Simulation summary

formula  case  method  remark  result
gaseous BH(OH)2  name: dihydroxyborane  binary-encounter-Bethe (BEB) theory on Hartree-Fock orbitals with an ωB97M-V threshold  this method missed its lab check  maximum total electron-impact ionization cross section 5.35 Å²
gaseous ScH(NMe2)2  name: bis(dimethylamido)hydridoscandium  binary-encounter-Bethe (BEB) theory on Hartree-Fock orbitals with an ωB97M-V threshold  not checked against measurements  maximum total electron-impact ionization cross section 19.8 Å²; electron energy E_max at peak ionization cross section 74 eV
gaseous Ge(OH)(OtBu)  name: (tert-butoxo)(hydroxo)germanium  binary-encounter-Bethe (BEB) theory on G0W0 levels//ωB97X-D3(BJ)  this method missed its lab check  maximum total electron-impact ionization cross section 18.5 Å²
gaseous Ga(vinyl)3  name: trivinylgallium  binary-encounter-Bethe (BEB) theory on G0W0 levels//ωB97X-D3(BJ)  this method missed its lab check  maximum total electron-impact ionization cross section 18.9 Å²
gaseous AgH  name: silver monohydride  binary-encounter-Bethe (BEB) theory on G0W0 levels//ωB97X-D3(BJ)  not checked against measurements  maximum total electron-impact ionization cross section 6.37 Å²; electron energy E_max at peak ionization cross section 79 eV
gaseous OsCl4  name: osmium tetrachloride  binary-encounter-Bethe (BEB) theory on G0W0 levels//ωB97X-D3(BJ)  not checked against measurements; a ground state's spin is unsure  maximum total electron-impact ionization cross section 19.0 Å²; electron energy E_max at peak ionization cross section 70 eV
gaseous HfCpF  name: (cyclopentadienyl)fluorohafnium  binary-encounter-Bethe (BEB) theory on G0W0 levels//ωB97X-D3(BJ)  not checked against measurements; spin-contaminated  maximum total electron-impact ionization cross section 18.2 Å²; electron energy E_max at peak ionization cross section 71 eV
gaseous BMe2(StBu)  name: (tert-butanethiolato)dimethylborane  binary-encounter-Bethe (BEB) theory on G0W0 levels//ωB97X-D3(BJ)  this method missed its lab check  maximum total electron-impact ionization cross section 24.3 Å²